## Ni3SrGe2 (P63/mmc), (11-20) single crystal, in-plane transport perpendicular to [1-100], fully diffuse surface scattering (p = 0)
r2SCAN + a Boltzmann size-effect model results
remark: not checked against measurements; its bulk resistivity comes from a calculation that missed its lab check
electrical resistivity at T = 295 K for a square cross-section interconnect line with 5 nm width: 627 μΩ cm
electrical resistivity at T = 295 K for a square cross-section interconnect line with 10 nm width: 406 μΩ cm
electrical resistivity at T = 295 K for a square cross-section interconnect line with 20 nm width: 294 μΩ cm

## B20 PtAl (P213), averaged over orientations, single crystal with fully diffuse surfaces
RPBE + a Boltzmann size-effect model results
remark: not checked against measurements; its bulk resistivity comes from a calculation that missed its lab check; leaves out conduction by topological surface states
electrical resistivity at T = 295 K for a square cross-section interconnect line with 5 nm width: 91.3 μΩ cm
electrical resistivity at T = 295 K for a square cross-section interconnect line with 10 nm width: 58.4 μΩ cm
electrical resistivity at T = 295 K for a square cross-section interconnect line with 20 nm width: 41.3 μΩ cm
electrical resistivity at T = 295 K for a square cross-section interconnect line with 50 nm width: 31.1 μΩ cm

## CrB-type ZrSi, grain-boundary-free, perfectly rough surfaces (p = 0), orientationally averaged
r2SCAN + SOC + a Boltzmann size-effect model results
remark: not checked against measurements; its bulk resistivity comes from a calculation that missed its lab check
electrical resistivity at T = 295 K for a square cross-section interconnect line with 5 nm width: 61.8 μΩ cm
electrical resistivity at T = 295 K for a square cross-section interconnect line with 10 nm width: 37.7 μΩ cm
electrical resistivity at T = 295 K for a square cross-section interconnect line with 20 nm width: 25.3 μΩ cm
electrical resistivity at T = 295 K for a square cross-section interconnect line with 50 nm width: 17.9 μΩ cm

## C15 Al2Sc (Fd-3m), (001) top surface, current in that plane and perpendicular to [110], single crystal with fully diffuse surfaces
r2SCAN + a Boltzmann size-effect model results
remark: not checked against measurements; its bulk resistivity comes from a calculation that missed its lab check
electrical resistivity at T = 295 K for a square cross-section interconnect line with 5 nm width: 41.9 μΩ cm
electrical resistivity at T = 295 K for a square cross-section interconnect line with 10 nm width: 28.9 μΩ cm
electrical resistivity at T = 295 K for a square cross-section interconnect line with 20 nm width: 22.2 μΩ cm

## LiIrAl2 (Fm-3m), averaged over orientations, single crystal with fully diffuse surfaces
r2SCAN + SOC + a Boltzmann size-effect model results
remark: not checked against measurements; its bulk resistivity comes from a calculation that missed its lab check
electrical resistivity at T = 295 K for a square cross-section interconnect line with 5 nm width: 28.9 μΩ cm
electrical resistivity at T = 295 K for a square cross-section interconnect line with 10 nm width: 19.9 μΩ cm
electrical resistivity at T = 295 K for a square cross-section interconnect line with 20 nm width: 15.4 μΩ cm
electrical resistivity at T = 295 K for a square cross-section interconnect line with 50 nm width: 12.7 μΩ cm

## YNi4Si (Cmmm), (010) top surface, current along [001], single crystal with fully diffuse surfaces, with the a axis shorter than b
r2SCAN + a Boltzmann size-effect model results
remark: not checked against measurements; its bulk resistivity comes from a calculation that missed its lab check
electrical resistivity at T = 295 K for a square cross-section interconnect line with 5 nm width: 34.5 μΩ cm
electrical resistivity at T = 295 K for a square cross-section interconnect line with 10 nm width: 24.6 μΩ cm
electrical resistivity at T = 295 K for a square cross-section interconnect line with 20 nm width: 19.6 μΩ cm

## L10 GaTi (P4/mmm), (101) single crystal, in-plane transport perpendicular to [010], fully diffuse surface scattering (p = 0)
r2SCAN + a Boltzmann size-effect model results
remark: not checked against measurements; its bulk resistivity comes from a calculation that missed its lab check
electrical resistivity at T = 295 K for a square cross-section interconnect line with 5 nm width: 46.6 μΩ cm
electrical resistivity at T = 295 K for a square cross-section interconnect line with 10 nm width: 33.4 μΩ cm
electrical resistivity at T = 295 K for a square cross-section interconnect line with 20 nm width: 26.6 μΩ cm

## Ni2LuSi2 (I4/mmm), (100) single crystal, in-plane transport perpendicular to [010], fully diffuse surface scattering (p = 0)
r2SCAN + a Boltzmann size-effect model results
remark: not checked against measurements; its bulk resistivity comes from a calculation that missed its lab check
electrical resistivity at T = 295 K for a square cross-section interconnect line with 5 nm width: 22.8 μΩ cm
electrical resistivity at T = 295 K for a square cross-section interconnect line with 10 nm width: 17.1 μΩ cm
electrical resistivity at T = 295 K for a square cross-section interconnect line with 20 nm width: 14.2 μΩ cm

## C15 LaAl2, (001) single crystal, in-plane transport perpendicular to [110], fully diffuse surface scattering (p = 0)
r2SCAN + a Boltzmann size-effect model results
remark: not checked against measurements; its bulk resistivity comes from a calculation that missed its lab check
electrical resistivity at T = 295 K for a square cross-section interconnect line with 5 nm width: 83.9 μΩ cm
electrical resistivity at T = 295 K for a square cross-section interconnect line with 10 nm width: 67.1 μΩ cm
electrical resistivity at T = 295 K for a square cross-section interconnect line with 20 nm width: 58.9 μΩ cm

## α-Ti (P63/mmc), (10-11) surface orientation, [-12-10] transport direction, no grain boundaries, purely diffuse surface scattering
PBEsol + a Boltzmann size-effect model results
remark: not checked against measurements; the lattice has imaginary phonons at 295 K in one or more functionals
electrical resistivity at T = 295 K for a square cross-section interconnect line with 5 nm width: 72.4 μΩ cm
electrical resistivity at T = 295 K for a square cross-section interconnect line with 10 nm width: 60.2 μΩ cm
electrical resistivity at T = 295 K for a square cross-section interconnect line with 20 nm width: 54.3 μΩ cm

## LaPt (Cmcm), averaged over orientations, single crystal with fully diffuse surfaces
r2SCAN + a Boltzmann size-effect model results
remark: not checked against measurements; its bulk resistivity comes from a calculation that missed its lab check
electrical resistivity at T = 295 K for a square cross-section interconnect line with 5 nm width: 43.3 μΩ cm
electrical resistivity at T = 295 K for a square cross-section interconnect line with 10 nm width: 31.0 μΩ cm
electrical resistivity at T = 295 K for a square cross-section interconnect line with 20 nm width: 24.9 μΩ cm
electrical resistivity at T = 295 K for a square cross-section interconnect line with 50 nm width: 21.5 μΩ cm

## Ta2N (P-3m1), (10-11) surface orientation, [-12-10] transport direction, no grain boundaries, purely diffuse surface scattering
r2SCAN + a Boltzmann size-effect model results
remark: not checked against measurements; its bulk resistivity comes from a calculation that missed its lab check
electrical resistivity at T = 295 K for a square cross-section interconnect line with 5 nm width: 46.7 μΩ cm
electrical resistivity at T = 295 K for a square cross-section interconnect line with 10 nm width: 34.1 μΩ cm
electrical resistivity at T = 295 K for a square cross-section interconnect line with 20 nm width: 27.9 μΩ cm

## Ni3Sn (P63/mmc), (10-10) top surface, current along [0001], single crystal with fully diffuse surfaces
r2SCAN + a Boltzmann size-effect model results
remark: not checked against measurements; its bulk resistivity comes from a calculation that missed its lab check
electrical resistivity at T = 295 K for a square cross-section interconnect line with 5 nm width: 17.8 μΩ cm
electrical resistivity at T = 295 K for a square cross-section interconnect line with 10 nm width: 12.4 μΩ cm
electrical resistivity at T = 295 K for a square cross-section interconnect line with 20 nm width: 9.62 μΩ cm

## Cu2As (P4/nmm), (101) single crystal, in-plane transport perpendicular to [010], fully diffuse surface scattering (p = 0)
r2SCAN + a Boltzmann size-effect model results
remark: not checked against measurements; its bulk resistivity comes from a calculation that missed its lab check
electrical resistivity at T = 295 K for a square cross-section interconnect line with 5 nm width: 39.8 μΩ cm
electrical resistivity at T = 295 K for a square cross-section interconnect line with 10 nm width: 27.8 μΩ cm
electrical resistivity at T = 295 K for a square cross-section interconnect line with 20 nm width: 21.6 μΩ cm

## CuAuSn (I4/mmm), averaged over orientations, single crystal with fully diffuse surfaces
RPBE + a Boltzmann size-effect model results
remark: not checked against measurements; its bulk resistivity comes from a calculation that missed its lab check
electrical resistivity at T = 295 K for a square cross-section interconnect line with 5 nm width: 36.6 μΩ cm
electrical resistivity at T = 295 K for a square cross-section interconnect line with 10 nm width: 25.0 μΩ cm
electrical resistivity at T = 295 K for a square cross-section interconnect line with 20 nm width: 19.2 μΩ cm
electrical resistivity at T = 295 K for a square cross-section interconnect line with 50 nm width: 15.9 μΩ cm

## LiRhIn2 (Fm-3m), (001) top surface, current in that plane and perpendicular to [110], single crystal with fully diffuse surfaces
r2SCAN + a Boltzmann size-effect model results
remark: not checked against measurements; its bulk resistivity comes from a calculation that missed its lab check
electrical resistivity at T = 295 K for a square cross-section interconnect line with 5 nm width: 28.2 μΩ cm
electrical resistivity at T = 295 K for a square cross-section interconnect line with 10 nm width: 18.0 μΩ cm
electrical resistivity at T = 295 K for a square cross-section interconnect line with 20 nm width: 13.0 μΩ cm

## Ni2CaGe2 (I4/mmm), (110) surface orientation, [1-10] transport direction, no grain boundaries, purely diffuse surface scattering
r2SCAN + a Boltzmann size-effect model results
remark: not checked against measurements; its bulk resistivity comes from a calculation that missed its lab check
electrical resistivity at T = 295 K for a square cross-section interconnect line with 5 nm width: 34.9 μΩ cm
electrical resistivity at T = 295 K for a square cross-section interconnect line with 10 nm width: 27.2 μΩ cm
electrical resistivity at T = 295 K for a square cross-section interconnect line with 20 nm width: 23.3 μΩ cm

## FeB-type TiSi, (100) single crystal, in-plane transport perpendicular to [010], fully diffuse surface scattering (p = 0)
r2SCAN + a Boltzmann size-effect model results
remark: not checked against measurements; its bulk resistivity comes from a calculation that missed its lab check
electrical resistivity at T = 295 K for a square cross-section interconnect line with 5 nm width: 78.1 μΩ cm
electrical resistivity at T = 295 K for a square cross-section interconnect line with 10 nm width: 49.2 μΩ cm
electrical resistivity at T = 295 K for a square cross-section interconnect line with 20 nm width: 34.3 μΩ cm

## ThCr2Si2-type Ir2YSi2, grain-boundary-free, perfectly rough surfaces (p = 0), orientationally averaged
PBEsol + a Boltzmann size-effect model results
remark: not checked against measurements; its bulk resistivity comes from a calculation that missed its lab check
electrical resistivity at T = 295 K for a square cross-section interconnect line with 5 nm width: 56.0 μΩ cm
electrical resistivity at T = 295 K for a square cross-section interconnect line with 10 nm width: 37.9 μΩ cm
electrical resistivity at T = 295 K for a square cross-section interconnect line with 20 nm width: 28.6 μΩ cm
electrical resistivity at T = 295 K for a square cross-section interconnect line with 50 nm width: 23.1 μΩ cm

## L12 Zn3Nb, (111) single crystal, in-plane transport perpendicular to [10-1], fully diffuse surface scattering (p = 0)
r2SCAN + a Boltzmann size-effect model results
remark: not checked against measurements; its bulk resistivity comes from a calculation that missed its lab check
electrical resistivity at T = 295 K for a square cross-section interconnect line with 5 nm width: 42.2 μΩ cm
electrical resistivity at T = 295 K for a square cross-section interconnect line with 10 nm width: 26.4 μΩ cm
electrical resistivity at T = 295 K for a square cross-section interconnect line with 20 nm width: 18.6 μΩ cm

## CrB-type CaSi, (100) single crystal, in-plane transport perpendicular to [001], fully diffuse surface scattering (p = 0)
r2SCAN + a Boltzmann size-effect model results
remark: not checked against measurements; its bulk resistivity comes from a calculation that missed its lab check
electrical resistivity at T = 295 K for a square cross-section interconnect line with 5 nm width: 181 μΩ cm
electrical resistivity at T = 295 K for a square cross-section interconnect line with 10 nm width: 123 μΩ cm
electrical resistivity at T = 295 K for a square cross-section interconnect line with 20 nm width: 93.2 μΩ cm

## SnCu3 (P63/mmc), grain-boundary-free, perfectly rough surfaces (p = 0), orientationally averaged
r2SCAN + a Boltzmann size-effect model results
remark: not checked against measurements; its bulk resistivity comes from a calculation that missed its lab check
electrical resistivity at T = 295 K for a square cross-section interconnect line with 5 nm width: 26.5 μΩ cm
electrical resistivity at T = 295 K for a square cross-section interconnect line with 10 nm width: 16.8 μΩ cm
electrical resistivity at T = 295 K for a square cross-section interconnect line with 20 nm width: 11.8 μΩ cm
electrical resistivity at T = 295 K for a square cross-section interconnect line with 50 nm width: 8.89 μΩ cm

## Ti3B4 (Immm), (101) top surface, current along [010], single crystal with fully diffuse surfaces
r2SCAN + a Boltzmann size-effect model results
remark: not checked against measurements; its bulk resistivity comes from a calculation that missed its lab check
electrical resistivity at T = 295 K for a square cross-section interconnect line with 5 nm width: 60.5 μΩ cm
electrical resistivity at T = 295 K for a square cross-section interconnect line with 10 nm width: 38.5 μΩ cm
electrical resistivity at T = 295 K for a square cross-section interconnect line with 20 nm width: 27.3 μΩ cm

## Pt8Ti (I4/mmm), (101) single crystal, in-plane transport perpendicular to [11-1], fully diffuse surface scattering (p = 0)
r2SCAN + a Boltzmann size-effect model results
remark: not checked against measurements; its bulk resistivity comes from a calculation that missed its lab check
electrical resistivity at T = 295 K for a square cross-section interconnect line with 5 nm width: 30.5 μΩ cm
electrical resistivity at T = 295 K for a square cross-section interconnect line with 10 nm width: 21.6 μΩ cm
electrical resistivity at T = 295 K for a square cross-section interconnect line with 20 nm width: 17.0 μΩ cm

## NbRh3 (P63/mmc), averaged over orientations, single crystal with fully diffuse surfaces
r2SCAN + a Boltzmann size-effect model results
remark: not checked against measurements; its bulk resistivity comes from a calculation that missed its lab check
electrical resistivity at T = 295 K for a square cross-section interconnect line with 5 nm width: 30.3 μΩ cm
electrical resistivity at T = 295 K for a square cross-section interconnect line with 10 nm width: 20.5 μΩ cm
electrical resistivity at T = 295 K for a square cross-section interconnect line with 20 nm width: 15.6 μΩ cm
electrical resistivity at T = 295 K for a square cross-section interconnect line with 50 nm width: 12.6 μΩ cm

## D022 TaNi3 (I4/mmm), (110) top surface, current in that plane and perpendicular to [1-11], single crystal with fully diffuse surfaces
r2SCAN + a Boltzmann size-effect model results
remark: not checked against measurements; its bulk resistivity comes from a calculation that missed its lab check
electrical resistivity at T = 295 K for a square cross-section interconnect line with 5 nm width: 37.8 μΩ cm
electrical resistivity at T = 295 K for a square cross-section interconnect line with 10 nm width: 23.6 μΩ cm
electrical resistivity at T = 295 K for a square cross-section interconnect line with 20 nm width: 16.3 μΩ cm

## HfIr3 (Pm-3m), (111) top surface, current in that plane and perpendicular to [10-1], single crystal with fully diffuse surfaces
r2SCAN + a Boltzmann size-effect model results
remark: not checked against measurements; its bulk resistivity comes from a calculation that missed its lab check
electrical resistivity at T = 295 K for a square cross-section interconnect line with 5 nm width: 27.6 μΩ cm
electrical resistivity at T = 295 K for a square cross-section interconnect line with 10 nm width: 19.1 μΩ cm
electrical resistivity at T = 295 K for a square cross-section interconnect line with 20 nm width: 14.8 μΩ cm

## TiN, (110) surface orientation, [1-10] transport direction, no grain boundaries, purely diffuse surface scattering
r2SCAN + a Boltzmann size-effect model results
remark: not checked against measurements; its bulk resistivity comes from a calculation that missed its lab check
electrical resistivity at T = 295 K for a square cross-section interconnect line with 5 nm width: 28.3 μΩ cm
electrical resistivity at T = 295 K for a square cross-section interconnect line with 10 nm width: 21.9 μΩ cm
electrical resistivity at T = 295 K for a square cross-section interconnect line with 20 nm width: 19.0 μΩ cm

## Al2Pt3Sr (P6/mmm), (11-20) surface orientation, [0001] transport direction, no grain boundaries, purely diffuse surface scattering
PBEsol + a Boltzmann size-effect model results
remark: not checked against measurements; its bulk resistivity comes from a calculation that missed its lab check; the lattice has imaginary phonons at 295 K in one or more functionals
electrical resistivity at T = 295 K for a square cross-section interconnect line with 5 nm width: 11.0 μΩ cm
electrical resistivity at T = 295 K for a square cross-section interconnect line with 10 nm width: 7.99 μΩ cm
electrical resistivity at T = 295 K for a square cross-section interconnect line with 20 nm width: 6.50 μΩ cm

## GaRhLi2 (F-43m), (001) surface orientation, [110] transport direction, no grain boundaries, purely diffuse surface scattering
r2SCAN + a Boltzmann size-effect model results
remark: not checked against measurements; its bulk resistivity comes from a calculation that missed its lab check
electrical resistivity at T = 295 K for a square cross-section interconnect line with 5 nm width: 25.4 μΩ cm
electrical resistivity at T = 295 K for a square cross-section interconnect line with 10 nm width: 16.8 μΩ cm
electrical resistivity at T = 295 K for a square cross-section interconnect line with 20 nm width: 12.3 μΩ cm

## Li2PtGa (F-43m), averaged over orientations, single crystal with fully diffuse surfaces
RPBE + a Boltzmann size-effect model results
remark: not checked against measurements; its bulk resistivity comes from a calculation that missed its lab check
electrical resistivity at T = 295 K for a square cross-section interconnect line with 5 nm width: 27.1 μΩ cm
electrical resistivity at T = 295 K for a square cross-section interconnect line with 10 nm width: 18.3 μΩ cm
electrical resistivity at T = 295 K for a square cross-section interconnect line with 20 nm width: 13.8 μΩ cm
electrical resistivity at T = 295 K for a square cross-section interconnect line with 50 nm width: 11.3 μΩ cm

## bcc Li, (001) surface orientation, [100] transport direction, no grain boundaries, purely diffuse surface scattering
r2SCAN + a Boltzmann size-effect model results
remark: not checked against measurements
electrical resistivity at T = 295 K for a square cross-section interconnect line with 5 nm width: 24.6 μΩ cm
electrical resistivity at T = 295 K for a square cross-section interconnect line with 10 nm width: 16.8 μΩ cm
electrical resistivity at T = 295 K for a square cross-section interconnect line with 20 nm width: 13.1 μΩ cm